Computed values

detailed balance with unit sticking on rev-vdW-DF2 predicts that SiCl2I2/TaSi2(10-12) (Si-terminated) (remark: this method missed its lab check on binding energies) has a log10 of the thermal desorption rate constant k_des in s⁻¹ at 200 °C of 11.4, a log10 of the thermal desorption rate constant k_des in s⁻¹ at 300 °C of 12.3 and a log10 of the thermal desorption rate constant k_des in s⁻¹ at 400 °C of 12.9.

detailed balance with unit sticking on r²SCAN+rVV10//rev-vdW-DF2 predicts that CH4 on the Ni/Si-terminated (111) surface of NiSi (remark: the same calculation in rev-vdW-DF2 missed its lab check on binding energies) has a log10 of the thermal desorption rate constant k_des in s⁻¹ at 200 °C of 11.1, a log10 of the thermal desorption rate constant k_des in s⁻¹ at 300 °C of 11.2 and a log10 of the thermal desorption rate constant k_des in s⁻¹ at 400 °C of 11.2.

detailed balance with unit sticking on optB88-vdW//rev-vdW-DF2 gives HI/RuAl(100) (Al-terminated) (remark: the same calculation in rev-vdW-DF2 missed its lab check on binding energies) a log10 of the thermal desorption rate constant k_des in s⁻¹ at 200 °C of 10.8, a log10 of the thermal desorption rate constant k_des in s⁻¹ at 300 °C of 11.4 and a log10 of the thermal desorption rate constant k_des in s⁻¹ at 400 °C of 11.8.

detailed balance with unit sticking on RPBE//rev-vdW-DF2 predicts that MoI3/Mo5Si3(110) (Si-terminated) (remark: the same calculation in rev-vdW-DF2 missed its lab check on binding energies) has a log10 of the thermal desorption rate constant k_des in s⁻¹ at 200 °C of -21.5, a log10 of the thermal desorption rate constant k_des in s⁻¹ at 300 °C of -14.4 and a log10 of the thermal desorption rate constant k_des in s⁻¹ at 400 °C of -9.5.

detailed balance with unit sticking on RPBE//rev-vdW-DF2 predicts that atomic I adsorbed on Co(0001) (remark: the same calculation in rev-vdW-DF2 missed its lab check on binding energies) has a log10 of the thermal desorption rate constant k_des in s⁻¹ at 200 °C of -13.0, a log10 of the thermal desorption rate constant k_des in s⁻¹ at 300 °C of -8.3 and a log10 of the thermal desorption rate constant k_des in s⁻¹ at 400 °C of -5.0.

detailed balance with unit sticking on optB88-vdW//rev-vdW-DF2 predicts that AlCpI2 adsorbed on Al/Ni-terminated NiAl(110) (remark: the same calculation in rev-vdW-DF2 missed its lab check on binding energies; some starts fell apart, so it may be short-lived) has a log10 of the thermal desorption rate constant k_des in s⁻¹ at 200 °C of -3.4, a log10 of the thermal desorption rate constant k_des in s⁻¹ at 300 °C of 0.2 and a log10 of the thermal desorption rate constant k_des in s⁻¹ at 400 °C of 2.6.

detailed balance with unit sticking on optB88-vdW//rev-vdW-DF2 predicts that SiH2Cl2 adsorbed on Si-terminated ZrSi2(021) (axes c < a < b) (remark: the same calculation in rev-vdW-DF2 missed its lab check on binding energies) has a log10 of the thermal desorption rate constant k_des in s⁻¹ at 200 °C of 11.4, a log10 of the thermal desorption rate constant k_des in s⁻¹ at 300 °C of 12.1 and a log10 of the thermal desorption rate constant k_des in s⁻¹ at 400 °C of 12.6.

detailed balance with unit sticking on rev-vdW-DF2 gives Cl* on Rh(111) (remark: this method missed its lab check on binding energies) a log10 of the thermal desorption rate constant k_des in s⁻¹ at 200 °C of -23.4, a log10 of the thermal desorption rate constant k_des in s⁻¹ at 300 °C of -16.8 and a log10 of the thermal desorption rate constant k_des in s⁻¹ at 400 °C of -12.2.